{"compound": "Cu3Mn2TaO6 (010)", "space_group": "C2/m", "system": "slab: large", "method": "the study of adsorption in HSE06+D4 (starting from r2SCAN's structures)", "CO adsorption energy (HSE06+D4) [eV]": -0.40}